Computed values

When ordered Sn1.5Si0.5C (space group P3m1, no. 156) (biaxially strained by +2.4% in the (0001) plane) is calculated with rVV10, the average DOS within approximately ±0.2 eV of the Fermi level is 0.316 states/eV per atom, the ΔE vs. the undeformed cell is 13.36 meV/atom and the direction-averaged in-plane stress σ_ip (positive for tension) is 4.219 GPa. Experimentally, O2Si (P3221) has a density of 2.651 g/cm³ (low quartz (trigonal)) and a = 4.91, c = 5.41 Å (α-quartz). We ran DFT-PBEsol on alpha-quartz O2Si and found that its crystallographic density D_x is 2.603 g cm⁻³, its nearest-neighbor distance averaged over all atoms is 1.617 angstrom, its length of lattice vector a is 4.942 angstrom, its c-axis lattice parameter is 5.434 angstrom and its minimum nearest-neighbour distance for Si is 1.617 angstrom.